Calculated properties

compound  space group  theory  result
Sc2FeGa3  P63/mmc  r2SCAN  closest Fe–Ga contact distance 2.57 Å; closest Sc–Ga contact distance 2.94 Å
Rb₂PuO₂Br₄  C2/m  r2SCAN+rVV10 shifted to the HSE06 gap  calculated blueshift of the absorption onset from the bandgap 0.25 eV; direct-transition absorption onset at α = 10 × 10⁴ cm⁻¹ 2.87 eV; α_dir(589 nm) 0.00 per μm; ideal solar conversion efficiency of a 0.5 micron thick PV cell without phonon-assisted absorption 13.5 %
Sc₃IrAl₃Si₂  P6̄2m  r2SCAN  shear modulus 88.9 GPa; tensile modulus 214 GPa; Poisson's ratio 0.20; mass density 5.02 g/cm^3; bulk modulus of elasticity 120 GPa; Ranganathan–Ostoja-Starzewski anisotropy index 0.15
Mg₂RhGa₈  P4/mmm  r2SCAN  mean Bader atomic volume of magnesium 6.1 Å3; mean Bader atomic volume of rhodium 19.6 Å3; mean Bader atomic volume of gallium 19.8 Å3
Ba₃Zr₂O₆  I4/mmm  r2SCAN  main component Vzz of the EFG tensor at Zr 8.20 ×10²¹ V/m²; EFG asymmetry parameter η at the Zr site 0.00; magnitude of CQ(Zr) 34.9 MHz; Zr NQR frequency ν_NQR (highest line) 10.5 MHz
K₂ZrAs₂S₆  P3̄  r2SCAN+rVV10  bulk modulus 36 GPa
CsCdP  P4/nmm  r2SCAN+rVV10  E_hull 0.0 meV atom⁻¹; cohesive energy (E_coh) 2.38 eV/atom; mass density 5.27 g/cm^3
Sr₃In₂Al₂  Immm  r2SCAN  formation energy per atom -0.42 eV/atom